Computed values

Calculations on the trigonal Br6CsMnY (11-20) surface [P312, trigonal] (3.5 Å film) with EV93 yield a largest spin moment on one atom of 4.399 μB.